Calculated properties

Compound, Symmetry, Functional, Result
TaWNb₂P₄, Amm2, PET-OMat-S (machine-learned potential), lowest Γ-point phonon frequency excluding acoustic modes (imaginary reported as negative) 125.0 1/cm
CaNiMn3O8, R-3m, PBE+U, a-axis length 5.855 Å; c-axis length 16.92 Å